DFT results

- GdNi4As2 (P42/mnm), 155Gd nuclear gamma resonance (NGR) spectrum: r2SCAN Gd Mössbauer isomer shift with respect to a source in SmPd3 0.55 mm/s, Gd quadrupole interaction eQV_zz -2.33 mm/s, V_zz(Gd) -5.30 ×10²¹ V/m², asymmetry parameter of the electric field gradient at Gd 0.42
- C15H12F2N4O (P-1): r²SCAN + spin-orbit coupling SOC-induced valence-band spin splitting 0.00 meV, k-linear spin-splitting coefficient of the valence band 0.00 eV Å, spin-splitting energy ΔE (CB) 0.00 meV, SOC-induced spin-splitting parameter α (conduction band) 0.00 eV Å
- Cs2PdBrCl5 (I4mm): r²SCAN+rVV10 V_zz(Cs) -0.67 ×10²¹ V/m², asymmetry parameter of the electric field gradient at Cs 0.83, absolute value of the nuclear quadrupole coupling constant of cesium 0.056 MHz, highest zero-field quadrupole resonance frequency of the Cs nuclei 0.011 MHz, V_zz(Br) 60.5 ×10²¹ V/m², asymmetry parameter of the electric field gradient at Br 0.00
- Zr3BS2 (C2/m): r2SCAN imaginary dielectric function ε_2 (interband only) at 0.5 eV 69, imaginary dielectric function ε_2 (interband only) at 0.75 eV 48, imaginary dielectric function ε_2 (interband only) at 1 eV 24, imaginary dielectric function ε_2 (interband only) at 1.25 eV 18, imaginary dielectric function ε_2 (interband only) at 1.5 eV 13, imaginary dielectric function ε_2 (interband only) at 2 eV 12